First-principles data

optB88-vdW predicts that the D03 Ta3W (110) surface (4.6 Å film) (remark: doubtful: it includes the strain energy of another functional's geometry) has a surface formation energy of 2.74 J/m².
r2SCAN predicts that the TiRhAs (10-10) surface in P-62m, No. 189 (5.6 Å film) has a surface formation energy of 1.96 J/m².
r2SCAN predicts that the Ta5Nb4Ru (101) surface in P4/mmm, No. 123 (9.5 Å film) has a surface formation energy of 2.74 J/m².
SG4 gives the SrMgZnGe2 (100) surface in I-4m2, No. 119 (10.9 Å film) (remark: doubtful: it includes the strain energy of another functional's geometry) a surface formation energy of 0.95 J/m².
r2SCAN-L predicts that the Ta4FeRh (101) surface in P4/mcc, No. 124 (7.8 Å film) (remark: doubtful: it includes the strain energy of another functional's geometry) has a surface formation energy of 2.59 J/m².
TM gives the HfGa2 (010) surface in Cmmm, No. 65 (12.7 Å film) (remark: doubtful: it includes the strain energy of another functional's geometry) a surface formation energy of 1.72 J/m².
SevenNet-0 (machine-learned potential) gives the (110) surface of Y6AsN2S2 in C2/m (15.9 Å film) a surface formation energy of 0.62 J/m².
r2SCAN gives the VIr3In2 (110) surface in P4/mmm, No. 123 (6.2 Å film) a surface formation energy of 1.82 J/m².
PBEsol gives the Ti4W (010) surface in P21/m, No. 11 (4.6 Å film) a surface formation energy of 2.17 J/m².
PBEsol gives the InGa4AsSb4 (100) surface in Imm2, No. 44 (6.5 Å film) a surface formation energy of 0.57 J/m².
PBEsol predicts that the ZrPdSn (010) surface in Pnma, No. 62 (9.0 Å film) has a surface formation energy of 1.62 J/m².
HSE06 gives the bismuth oxyselenide (100) surface in C2/c, No. 15 (16.5 Å film) a surface formation energy of 0.12 J/m².
HISS predicts that the MoIr2Al (110) surface in P4/mmm, No. 123 (6.0 Å film) (remark: doubtful: it includes the strain energy of another functional's geometry) has a surface formation energy of 3.36 J/m².
PBEsol+SOC predicts that the AuCoS2 (10-10) surface in R-3m, No. 166 (4.8 Å film) has a surface formation energy of 0.93 J/m².
TM gives the bismuth tantalate (010) surface in Cm, No. 8 (3.9 Å film) (remark: doubtful: it includes the strain energy of another functional's geometry) a surface formation energy of 0.61 J/m².
HSE06 gives the PdNi2 (10-10) surface in P-3m1, No. 164 (9.0 Å film) (remark: doubtful: it includes the strain energy of another functional's geometry) a surface formation energy of 1.45 J/m².
PBEsol gives the ZrIrPtZn (100) surface in I-4m2, No. 119 (4.1 Å film) a surface formation energy of 2.16 J/m².
PBEsol gives the MgCdSSe (110) surface in P4/mmm, No. 123 (13.6 Å film) a surface formation energy of 0.31 J/m².
r2SCAN predicts that the BeGeAs2 (110) surface in I-42d, No. 122 (7.6 Å film) has a surface formation energy of 0.93 J/m².
PBEsol gives the SrCuGaN (100) surface in P4/nmm, No. 129 (7.5 Å film) a surface formation energy of 1.01 J/m².
r2SCAN gives the Y2Co2Ga (100) surface in Cmmm, No. 65 (7.4 Å film) (remark: doubtful) a surface formation energy of 1.47 J/m².
r2SCAN predicts that the Rh2Pd (0001) surface in P-3m1, No. 164 (19.8 Å film) has a surface formation energy of 2.48 J/m².
HSE06 predicts that the (110) surface of Hf5TiRh4 in P4/mmm (9.2 Å film) (remark: doubtful: it includes the strain energy of another functional's geometry) has a surface formation energy of 1.58 J/m².
SevenNet-0 (machine-learned potential) gives the Ir2Co3Ag (11-20) surface in P3m1, No. 156 (6.6 Å film) a surface formation energy of 2.17 J/m².